First-principles data

With rVV10, we obtain for SrPbPI (space group Pmm2) an onset of strong absorption (10 per μm) of 1.446 eV, a reflectance at 589 nm of 28.28 %, a refractive index at 589 nm of 3.059, an extinction coefficient at 589 nm of 0.766, a refractive index at 193 nm of 1.115 and an extinction coefficient at 193 nm of 1.144.
With r2SCAN, we obtain for NbWSe2Te2 (space group P3m1) (+1% (0001) biaxial strain) a computed band gap of 0.00 eV.
With PET-OMAD-S (machine-learned potential), we obtain for ordered Zn0.375Cd0.625S (space group Pm) a volume of 22.5 Å³ per atom.
With PBEsol, we obtain for W2CoPtNi2 (space group P4mm) (remark: without LO-TO splitting) a top optical phonon of 244 cm⁻¹.